{"compound": "GaCl3 on the clean bixbyite In2O3(111) surface", "system": "non-dissociative adsorption, θ = 0.56 nm⁻²", "method": "r2SCAN+rVV10", "d_min(Cl_ads-In_surf) [angstrom]": 2.72, "d_min(Ga_ads-O_surf) [angstrom]": 1.85, "maximum adsorption-induced Ga–Cl bond length change [angstrom]": 0.271}